Simulation summary

Within HSE06 hybrid DFT, gold in an interstitial position (Au(i)) in rhombohedral barium metatitanate (R3m, #160) (remark: this charge state isn't settled) is found to have a shortest Au–O bond length, q = +4 of 1.98 Å, a shortest Au–O bond length, q = +3 of 1.97 Å and a shortest Au–O bond length, q = +1 of 1.94 Å.
Within r2SCAN meta-GGA, substitutional gold on the zinc site (Au(Zn)) in orthorhombic magnesium zinc oxide MgZnO2 (Pmc2_1, #26) (chemically ordered alloy) is found to have a shortest Au–O bond length, q = +2 of 2.05 Å, a gold displacement from the lattice site in the +2 charge state of 0.37 Å, a shortest Au–O bond length, q = 0 of 2.05 Å and a gold displacement from the lattice site in the 0 charge state of 0.56 Å.